First-principles data

Q: What does HSE06 hybrid DFT give for Bi2Sn3Te6 (R-3m)?
A: The theoretical least direct gap is 0.64 eV and the theoretical band gap with spin-orbit coupling is 0.07 eV.

Task: estimate the the study of adsorption in HSE06 (starting from r²SCAN's structures) result for the (100) surface of tetragonal TiMo7 (P4/mmm, No. 123).
Answer: adsorption energy of H by HSE06 -1.063 eV

Q: What does r2SCAN meta-GGA give for Mg in an interstitial position in CaF2-type cobalt disilicide?
A: The binding energy of one added Mg atom is -1.45 eV, the voltage for one added Mg atom is -0.72 V, the volume that one added Mg atom takes up is 12.4 Å³ and the change of the cell's net moment with one Mg atom added is 0.00 μB.

Task: estimate the r2SCAN meta-GGA result for the (011) surface of MnP-type palladium monogermanide (Pnma, No. 62) (remark: on (011), S next to Pd, H to Ge).
Answer: barrier to splitting adsorbed H2S in r2SCAN 0.38 eV, barrier to splitting gaseous H2S in r2SCAN 0.10 eV and transition-state energy for splitting H2S in r2SCAN 0.103 eV